Computed values

| crystal | symmetry | system | theory | remark | heat of formation [eV atom⁻¹] |
|---|---|---|---|---|---|
| GaAlO3 | Cm | - | LAK | doubtful: it includes the strain energy of another functional's geometry | -2.8 |
| copper zinc hafnium oxide (Cu2ZnHfO4) | P-3m1 | - | MACE-MPA-0 (machine-learned potential) | - | -1.6 |
| VCr2Sn intermetallic | Ama2 | - | MACE-MPA-0 (machine-learned potential) | - | 0.2 |
| Ge2V2Te5 | P-3m1 | 0% unlike-species pairs, P-3m1 ordering | rVV10 | - | 0.0 |
| MnCdTe2 | P-3m1 | - | PBE | doubtful | -0.1 |
| Pd4GeSn | P-6m2 | - | PBEsol | - | -0.5 |
| PbZnSSe | P3m1 | - | PET-OMat-S (machine-learned potential) | - | -0.5 |
| Mg2GeTiO6 | Cc | - | MS2 | doubtful: it includes the strain energy of another functional's geometry | -2.5 |